First-principles data

Task: estimate the r2SCAN result for V2W (P-3m1).
Answer: heat of formation -0.1 eV atom⁻¹

Task: estimate the r2SCAN result for TiTh2C2Se2 (I4/mmm, no. 139).
Answer: heat of formation -1.3 eV atom⁻¹